First-principles data

otherwise H-covered Ge(001)-2×1, reaction BCl2* + H* → BCl* + HCl(g) (elimination from an adsorbed fragment; the group's Cl leaves with the other site's H, and its B atom bonds to that site) at the two atoms of one dimer (Ge-BCl2 and Ge-H), 2.56 nm² cell by r²SCAN+rVV10 → d(Cl–H) at the TS (bond formed) 1.56 Å, d(B–Ge) at the TS (bond formed) 2.08 Å, R(B-Cl) in the transition-state geometry, bond broken 2.56 Å, R(Ge-H) in the transition-state geometry, bond broken 2.14 Å, νi(TS), lower bound 548 cm⁻¹
H-covered 4H-SiC(11-20), reaction Cl(g) + H* → HCl(g) (abstraction by a radical) at a surface Si atom, 1.07 nm² cell by r²SCAN+rVV10 (remark: other bonds change too) → d(Cl–H) at the TS (bond formed) 2.25 Å, R(Si-H) in the transition-state geometry, bond broken 1.54 Å, νi(TS), lower bound 251 cm⁻¹